DFT results

## Na2BeSiS4 in I-4
DFT-r2SCAN results
E_above_hull: 28 meV atom⁻¹
E_coh: 3.98 eV per atom
ρ: 2.19 g/cm³

## HfIrPt2 in P4/mmm
DFT-r2SCAN results
ε′(633 nm): 10
imaginary relative permittivity (2nk) at 633 nm: 23

## CaHf(PO4)2 in Pnma, orthorhombic
DFT-r2SCAN results
average electron effective mass: 7.40 m₀

## LaTa4N6 in Cmcm, orthorhombic
DFT-r2SCAN results
ε′(633 nm): -1.5
imaginary relative permittivity (2nk) at 633 nm: 21

## LiB2PO6 in C2/c, monoclinic
DFT-r2SCAN results
volume: 8.8 Å3/atom

## Pd6AgBi2 in C2/m, monoclinic
DFT-r2SCAN results
4d orbital population per Pd atom (occupied states): 9.4
occupied Pd 4d band centre relative to EF: -2.59 eV
4d orbital population per Ag atom (occupied states): 9.8
occupied Ag 4d band centre relative to EF: -4.71 eV
6s orbital population per Bi atom (occupied states): 1.7
occupied Bi 6s band centre relative to EF: -11.23 eV

## LiUZrS4 in Imma, orthorhombic
DFT-r2SCAN results
volume: 23.7 Å3/atom

## ordered CsK0.5Na0.5Te in Ibam, orthorhombic
r2SCAN+rVV10 results
nearest-neighbour bond length d(Na–Te): 3.19 Å
nearest-neighbour bond length d(K–Te): 3.40 Å
nearest-neighbour bond length d(Cs–Te): 3.81 Å

## CuMnVO4 in Cmcm, orthorhombic
r2SCAN+U results
pressure derivative of the band gap: 5.2 meV/GPa
theoretical V(dE_g/dV): -0.63 eV
theoretical derivative of the smallest direct gap with respect to ln V: -0.95 eV
normalized volume derivative of the magnetic moment, (V/M)(dM/dV): 0.11
hydrostatic bulk modulus: 120 GPa

## PrBiCu2O2Se2 in P4mm, tetragonal
DFT-r2SCAN results
5d orbital population per Pr atom (occupied states): 1.4
occupied Pr 5d band center relative to the valence band maximum: -4.21 eV
6s orbital population per Bi atom (occupied states): 1.8
occupied Bi 6s band center relative to the valence band maximum: -10.08 eV
6p orbital population per Bi atom (occupied states): 1.5
occupied Bi 6p band center relative to the valence band maximum: -5.08 eV

## Nb3PoCl7 in P63mc, hexagonal
r2SCAN+rVV10 results
nearest-neighbour bond length d(Nb–Cl): 2.43 Å
nearest-neighbour bond length d(Nb–Po): 2.79 Å

## Sr2Pt3GaSn4 in P-4m2
DFT-r2SCAN results
resistivity–mean free path product along the worst axis: 29.8 ×10⁻¹⁶ Ω m²